Computed values

When a self-trapped hole polaron in α-Hf(HPO4)2·H2O is calculated with r²SCAN+rVV10, the stabilisation energy of the self-trapped state is 1.36 eV, the E_t − E_v is 3.42 eV, the lattice distortion energy is 2.06 eV and the hopping barrier is 0.57 eV. We ran r2SCAN on a self-trapped hole polaron in Al4GeO8 (space group No. 12) and found that its stabilisation energy of the self-trapped state is 0.87 eV, its E_t − E_v is 2.22 eV, its lattice distortion energy is 1.35 eV and its hopping barrier is 0.34 eV. We ran r²SCAN+rVV10 on a self-trapped hole polaron in BiSiTe3 (space group No. 162) (remark: no self-trapped carrier was found) and found that its stabilisation energy of the self-trapped state is 0.00 eV. When a small electron polaron in alpha-Ga4GeO8 is calculated with r2SCAN (remark: no self-trapped carrier was found), the stabilisation energy of the self-trapped state is 0.00 eV. When a small electron polaron in CsNaTiO3 (space group No. 63) is calculated with r2SCAN, the stabilisation energy of the self-trapped state is 0.57 eV, the level depth from the CBM (E_CBM − E) is 1.53 eV, the lattice distortion energy is 0.96 eV and the hopping barrier is 0.08 eV. We ran r²SCAN+rVV10 on a self-trapped electron in InAlSb2 (space group P-4m2) (remark: no self-trapped carrier was found) and found that its stabilisation energy of the self-trapped state is 0.00 eV. When a small electron polaron in antifluorite Na2S (space group No. 225) is calculated with r2SCAN (remark: no self-trapped carrier was found), the stabilisation energy of the self-trapped state is 0.00 eV. We ran r2SCAN on a self-trapped hole polaron in tetragonal LiBO2 and found that its stabilisation energy of the self-trapped state is 0.89 eV, its E_t − E_v is 2.55 eV, its lattice distortion energy is 1.66 eV and its hopping barrier is 0.06 eV.